DFT results

lanarkite-type Pb$_{2}$O(SeO$_{4}$) by HSE06 hybrid DFT -> calculated minimum direct energy gap 3.99 eV
rhombohedral bismuth copper selenide BiCuSe$_{2}$ (space group R$\bar{3}$m) by r²SCAN+rVV10 -> density 8.10 g cm⁻³, energy relative to competing phases 102 meV/atom, atomization energy per atom 3.25 eV atom⁻¹